ZnO in F-43m | PBEsol | shear modulus (VRH average) 39.51 GPa | VRH-averaged elastic modulus E 108.7 GPa | stiffness matrix element C11 170.9 GPa | stiffness matrix element C12 132.6 GPa | stiffness matrix element C44 63.80 GPa; vs expt.: ZnO (P63mc): Young's modulus = 122 GPa (single crystal); ZnO (wurtzite, P63mc): shear modulus = 46.3 GPa (single crystal, 298 K, Hill average from single-crystal constants, ultrasonic pulse)
2H ε-GaSe | PBE+D3(BJ) | shear modulus (VRH average) 19.43 GPa | VRH-averaged elastic modulus E 48.19 GPa | ΔE (vs. R3m phase) 0.28 meV per atom
MgCd2S2Se in P3m1 | PBEsol | shear modulus (VRH average) 16.60 GPa | VRH-averaged elastic modulus E 45.35 GPa | stiffness matrix element C11 84.48 GPa | stiffness matrix element C12 45.07 GPa | stiffness matrix element C13 39.72 GPa
ZrAl$_{2}$ in Fd$\bar{3}$m, No. 227 | PBEsol | shear modulus (VRH average) 98.07 GPa | VRH-averaged elastic modulus E 231.2 GPa | stiffness matrix element C11 256.9 GPa | stiffness matrix element C12 51.47 GPa | stiffness matrix element C44 95.10 GPa | isotropic Poisson ratio (VRH) 0.179
Pb$_{5}$STe$_{4}$ in I4/mmm, No. 139 | PET-MAD-S 1.6 (machine-learned potential) | shear modulus (VRH average) 20.24 GPa | VRH-averaged elastic modulus E 51.89 GPa | stiffness matrix element C11 66.52 GPa | stiffness matrix element C12 44.75 GPa | stiffness matrix element C13 7.41 GPa | stiffness matrix element C33 104.4 GPa
Mg2Co3Pd3C2 in P-4m2 | MACE-MPA-0 (machine-learned potential) | shear modulus (VRH average) 52.48 GPa | VRH-averaged elastic modulus E 140.2 GPa | stiffness matrix element C11 241.8 GPa | stiffness matrix element C12 87.78 GPa | stiffness matrix element C13 96.51 GPa | stiffness matrix element C33 232.6 GPa
Zn$_{5}$S$_{3}$Te$_{2}$ in R3m, No. 160 | PET-OMat-S (machine-learned potential) | shear modulus (VRH average) 25.55 GPa | VRH-averaged elastic modulus E 66.11 GPa | stiffness matrix element C11 87.89 GPa | stiffness matrix element C12 37.30 GPa | stiffness matrix element C13 31.07 GPa | stiffness matrix element C33 107.2 GPa
TiCo$_{3}$Al$_{2}$ in P$\bar{3}$m1, No. 164 | PET-OMat-S (machine-learned potential) | shear modulus (VRH average) 71.72 GPa | VRH-averaged elastic modulus E 189.3 GPa | stiffness matrix element C11 303.5 GPa | stiffness matrix element C12 127.2 GPa | stiffness matrix element C13 97.24 GPa | stiffness matrix element C33 324.0 GPa
Cd$_{2}$SeTe in R3m, No. 160 | PBEsol | shear modulus (VRH average) 13.11 GPa | VRH-averaged elastic modulus E 35.87 GPa | stiffness matrix element C11 68.17 GPa | stiffness matrix element C12 36.63 GPa | stiffness matrix element C13 32.39 GPa
MnCoF$_{4}$ in Cmmm, No. 65 | CHGNet 0.3.0 (machine-learned potential) | shear modulus (VRH average) 19.82 GPa | VRH-averaged elastic modulus E 54.67 GPa | isotropic Poisson ratio (VRH) 0.379 | polycrystalline longitudinal elastic wave velocity v$_{l}$ 5.008 km/s | speed of sound (shear waves, polycrystal) 2.209 km/s | θ$_{D}$^el 316.2 K
TaAs in I4$_{1}$md, No. 109 | SevenNet-0 (machine-learned potential) | shear modulus (VRH average) 48.66 GPa | VRH-averaged elastic modulus E 132.7 GPa | stiffness matrix element C11 246.7 GPa | stiffness matrix element C12 181.4 GPa | stiffness matrix element C13 122.5 GPa | stiffness matrix element C33 170.9 GPa
AgCu$_{2}$Al in F$\bar{4}$3m, No. 216 | PET-MAD-S 1.6 (machine-learned potential) | shear modulus (VRH average) 29.15 GPa | VRH-averaged elastic modulus E 81.16 GPa | stiffness matrix element C11 129.0 GPa | stiffness matrix element C12 123.6 GPa | stiffness matrix element C44 84.61 GPa | isotropic Poisson ratio (VRH) 0.392